First-principles data

DFT (r2SCAN) gives Mg₂RuH₆ (I4/m) a volume of 8.1 Å³ per atom.